At the r2SCAN level, the (010) surface plane of TmSeO3Cl (space group #62) (6.9 Å film) shows a surface formation energy of 0.4 J/m².
At the vdW-DF-C09 level, the (100) surface plane of Zr5TiC6 (space group #12) (6.9 Å film) (remark: doubtful: it includes the strain energy of another functional's geometry) shows a surface formation energy of 2.1 J/m².
At the PBEsol level, the (10-11) surface plane of AlB2-type tantalum diboride (space group #191) (12.4 Å film) shows a surface formation energy of 1.9 J/m².
At the HSE06 level, the (101) surface of Zr4NiCu (space group P4/mcc) (6.0 Å film) (remark: doubtful: it includes the strain energy of another functional's geometry) shows a surface formation energy of 1.8 J/m².
At the MACE-MPA-0 (machine-learned potential) level, the (100) surface plane of tetragonal potassium borohydride (7.0 Å film) shows a surface formation energy of 0.3 J/m².
According to PBEsol, the (100) surface plane of Y2Ni2Cu3 (space group #12) (8.8 Å film) has a surface formation energy of 1.2 J/m².
At the HSE06 level, the (010) surface of YSeO3F (space group P21/m) (14.0 Å film) shows a surface formation energy of 0.4 J/m².
According to optPBE-vdW, the (100) surface of Hf2Ni2Zn3 (space group C2/m) (12.3 Å film) (remark: doubtful: it includes the strain energy of another functional's geometry) has a surface formation energy of 2.0 J/m².
According to HSE06, the (110) surface plane of HfZr3CN3 (space group #99) (9.1 Å film) (remark: doubtful: it includes the strain energy of another functional's geometry) has a surface formation energy of 1.6 J/m².
According to r2SCAN, the (110) surface plane of CaAuAgIn (space group #216) (7.3 Å film) has a surface formation energy of 0.7 J/m².
According to PBEsol, the (001) surface of CaZnO2 (space group Pnma) (5.3 Å film) has a surface formation energy of 0.9 J/m².
At the PBEsol level, the (100) surface plane of D023 zirconium trialuminide (6.0 Å film) shows a surface formation energy of 1.9 J/m².
At the r²SCAN+rVV10 level, the (010) surface of Ta4Pd (space group Fmmm) (9.0 Å film) (remark: doubtful: it includes the strain energy of another functional's geometry) shows a surface formation energy of 2.7 J/m².
At the PBEsol level, the (100) surface of Au3AgIn5 (space group I-4m2) (9.2 Å film) shows a surface formation energy of 0.7 J/m².
According to HSE06, the (11-20) surface plane of In4P2AsSb (space group #156) (8.6 Å film) (remark: doubtful: it includes the strain energy of another functional's geometry) has a surface formation energy of 0.4 J/m².
At the HSE06 level, the (110) surface of Mn4Co3Ni (space group P4/mmm) (10.0 Å film) (remark: doubtful: it includes the strain energy of another functional's geometry) shows a surface formation energy of 1.3 J/m².
At the PBEsol level, the (001) surface of La2In (space group Pnma) (14.6 Å film) shows a surface formation energy of 1.0 J/m².
According to PBEsol, the (110) surface of Li3SbO4 (space group P2/c) (7.6 Å film) has a surface formation energy of 1.6 J/m².
At the PBEsol level, the (100) surface plane of MgCu2SiSe4 (space group #121) (11.3 Å film) shows a surface formation energy of 0.7 J/m².
According to PET-OMAD-S (machine-learned potential), the (11-20) surface plane of In2GeSTe2 (space group #156) (6.2 Å film) has a surface formation energy of 0.4 J/m².
According to MACE-MPA-0 (machine-learned potential), the (100) surface plane of yttrium nickel borocarbide (space group #139) (3.5 Å film) has a surface formation energy of 1.9 J/m².
At the HSEsol+SOC level, the (100) surface plane of FrCdP (space group #129) (6.7 Å film) (remark: doubtful: it includes the strain energy of another functional's geometry) shows a surface formation energy of 0.4 J/m².
At the HSE06 level, the (110) surface plane of La4HfAs5 (space group #79) (13.3 Å film) (remark: doubtful: it includes the strain energy of another functional's geometry) shows a surface formation energy of 1.0 J/m².
According to HSE06, the (11-20) surface of FeIr2 (space group P-3m1) (4.0 Å film) (remark: doubtful: it includes the strain energy of another functional's geometry) has a surface formation energy of 2.8 J/m².